r2SCAN+rVV10 run on ordered Mg0.4Cd0.6Se in I-4m2, No. 119 finished: principal component of the electric field gradient at the magnesium site = 0.27 ×10²¹ V/m², ηQ(Mg) = 0.01, size of the Mg NMR quadrupolar coupling CQ = 1.31 MHz, frequency of the uppermost Mg NQR line = 0.393 MHz
DFT (r2SCAN) run on F6PbRbSc in Imma, No. 74 finished: principal component of the electric field gradient at the scandium site = 4.76 ×10²¹ V/m², ηQ(Sc) = 0.18, size of the Sc NMR quadrupolar coupling CQ = 25.3 MHz, frequency of the uppermost Sc NQR line = 5.40 MHz
DFT (r2SCAN) run on B2EuRh3 in P6/mmm, No. 191 finished: principal component of the electric field gradient at the europium site = 35.2 ×10²¹ V/m², ηQ(Eu) = 0.00, size of the Eu NMR quadrupolar coupling CQ = 769 MHz, frequency of the uppermost Eu NQR line = 231 MHz, principal component of the electric field gradient at the rhodium site = -1.60 ×10²¹ V/m², ηQ(Rh) = 0.57
DFT (r2SCAN) run on Ca2IrZn6 in P-3m1, No. 164 finished: principal component of the electric field gradient at the calcium site = 1.40 ×10²¹ V/m², ηQ(Ca) = 0.00, size of the Ca NMR quadrupolar coupling CQ = 1.38 MHz, frequency of the uppermost Ca NQR line = 0.296 MHz, principal component of the electric field gradient at the zinc site = -5.16 ×10²¹ V/m², ηQ(Zn) = 0.20